Computed values

Calculations on La4Se7S (space group P1) with r2SCANh (remark: doubtful: it includes the strain energy of another functional's geometry) yield a mixing enthalpy with respect to P21/c LaSe2 and P21/c LaS2 of 0.749 meV atom⁻¹.

Calculations on WNi3Ga2 (space group P4/mmm, #123) with r²SCAN yield a cell parameter a of 2.735 Å, a unit-cell parameter c of 9.846 Å, a density of 11.26 g/cm^3, a mean distance to the closest neighbouring atom of 2.512 Å and an average distance between W and its 12 nearest neighbours of 2.667 Å.